First-principles data

[LDA] orthorhombic cesium lead bromide: calculated direct gap E_g,dir = 2.781 eV